Computed values

Within LDA, Sc4CaSrO8 (space group F-43m) (remark: doubtful: it includes the strain energy of another functional's geometry) is found to have an energy of mixing from CaSc2O4 and SrSc2O4 in the Fd-3m structure of 3.592 meV/atom.